{"compound": "isolated slab with 12 metal-atom layers built from bulk ferroelectric Pca21 Hf0.5Zr0.5O2 in the (011) orientation", "system": "polarization along the c axis, alternating Hf/Zr layers, per 37 Å² surface cell: 3 adsorbed H2O per side, 1 H⁺ moved from the positive to the negative side", "method": "one-shot HSE06 on r²SCAN+rVV10 orbitals and geometries", "remark": "not checked against measurements", "E_surf (mean of both faces, relative to the crystal and free H2O at 0 K) [J/m2]": -0.07}